Calculated properties

## WC-type NbN (11-20) surface (space group P-6m2), thickness t = 8.9 Å
PBE results
mean distance to the nearest neighbour: 2.155 Å
distance between the film's outermost nuclei: 7.198 Å
shortest distance between two atoms: 2.055 Å